DFT results

Crystal  Symmetry  Functional  Result
BiNb<sub>3</sub>O<sub>10</sub>  Fddd  HSE06 hybrid DFT  theoretical lowest direct bandgap 2.20 eV
Ba4Zn4Ge19  I-43m  r2SCAN meta-GGA  ΔH<sub>f</sub> -0.31 eV/atom